1. Mo2MnV2Co (C2/m): LDA (VWN) (remark: doubtful: it includes the strain energy of another functional's geometry) mixing enthalpy with respect to R-3m Mo2Mn3Co and R-3m Mo2V3Co -32.58 meV/atom
2. (10-10) Sc3RhIn3Sn2 surface (P-62m), film thickness 12.7 Å: DFT (r2SCAN) density of electronic states g(E) within roughly 0.2 eV on either side of the Fermi level 0.475 states/eV per atom
3. In2Ga5Sb7 (I-4m2), Cd substituting for Ga (site 1 of 3), 1 in 10: SOGGA energy of substitution 0.56 eV
4. ordered K1.5Na1.5Sb (Cm): DFT (PBEsol) theoretical energy gap 0.42 eV
5. Y2RuNi3P4 (P-4m2), point defect As_P (site 2 of 3), 1-in-16 replacement: PET-OMAD-S (machine-learned potential) energy of substitution 0.80 eV
6. Sc6CuTeSe (P-6): LAK (remark: doubtful: it includes the strain energy of another functional's geometry) ΔHf -0.63 eV per atom
7. Zr3TaS8 (R-3m): rVV10 lowest zone-center optical phonon frequency (negative if imaginary) 53.84 cm^-1
8. ScFe4Ga (F-43m), Mn substituting for Fe, 1 in 16: hybrid DFT (HSE06) density of electronic states g(E) within roughly 0.4 eV on either side of the Fermi level 0.407 states/eV per atom, spin polarization around the Fermi energy -15.95 %, cell spin magnetic moment 42.64 μ_B, maximum spin magnetic moment on a single atom 3.731 μ_B
9. Y3PtPd2Sn3 (P31m), point defect Pt_Pd⁰, 27-atom host supercell, chemical potentials taken from the elemental phases: hybrid DFT (HSE06) (remark: doubtful: it includes the strain energy of another functional's geometry) E_form -0.54 eV
10. VMoRu (P4/nmm), Cr substituting for V, 1 in 8: hybrid DFT (HSE06) density of electronic states g(E) within roughly 0.4 eV on either side of the Fermi level 0.510 states/eV per atom
11. Ti5Ge3O (P63/mcm), vanadium on the Ti site (8-fold site), 1-in-20 replacement: DFT (PBEsol) density of electronic states g(E) within roughly 0.4 eV on either side of the Fermi level 0.559 states/eV per atom
12. Hf2ZrPd9 (P4/mmm), point defect Zr_Pd⁰ (site 3 of 4), 24-atom host supercell, chemical potentials taken from the elemental phases: DFT (r2SCAN) E_form 2.16 eV
13. In3Al2N2P3 (R3m): DFT (PBEsol) cell volume per atom 19.1 Å³/atom
14. UCuAs2 (P4/nmm), Ni substituting for Cu, 1 in 8: DFT-LDA (remark: doubtful: it includes the strain energy of another functional's geometry) energy of substitution -0.72 eV
15. (110) Pt5Ni4Cu surface (P4/mmm), film thickness 7.6 Å: DFT-LDA net magnetization 0.37 μB per atom
16. RhPd14Ag (Amm2): r²SCAN+D3(BJ) density of electronic states g(E) within roughly 0.4 eV on either side of the Fermi level 1.266 states/eV per atom, spin polarization around the Fermi energy -35.67 %, maximum spin magnetic moment on a single atom 1.364 μ_B
17. (001) Y2GaTe surface (Cmcm), film thickness 8.2 Å: hybrid DFT (HSE06) density of electronic states g(E) within roughly 0.2 eV on either side of the Fermi level 0.616 states/eV per atom
18. (11-20) Ni3Cu surface (R-3m), film thickness 3.7 Å: BEEF-vdW (remark: doubtful: it includes the strain energy of another functional's geometry) surface energy γ 2.01 J/m2
19. Ru2CoAl3 (I4/mmm), Fe substituting for Co, 12.5% Fe: DFT (r2SCAN) (remark: doubtful) a-axis length 4.158 Å, lattice parameter c 17.71 Å, doped-site bond distance d_avg, averaged over the 8 nearest neighbours 2.646 Å, volumetric strain based on volume per atom 0.800 %
20. Y3AlN (Cmcm): hybrid DFT (HSE06) theoretical energy gap 0.00 eV
21. VPt4SSe9 (P3m1), point defect Vac_Pt⁰ (site 2 of 4), 45-atom host supercell: rVV10 density of electronic states g(E) within roughly 0.4 eV on either side of the Fermi level 0.489 states/eV per atom, spin polarization around the Fermi energy 31.01 %, cell spin magnetic moment 4.665 μ_B, maximum spin magnetic moment on a single atom 1.570 μ_B
22. (101) Ti5MnRh4 surface (P4/mmm), film thickness 8.7 Å: DFT (r2SCAN) (remark: doubtful) WF 3.94 eV
23. GaPOS3 (P1), point defect V_Ga⁰, 36-atom host supercell: DFT (PBEsol) cell spin magnetic moment 1 μ_B, maximum spin magnetic moment on a single atom 0.277 μ_B
24. Mg3La3Au2In (P-62m), (10-10) surface, 13.1 Å film: hybrid DFT (HSE06) theoretical energy gap 0.00 eV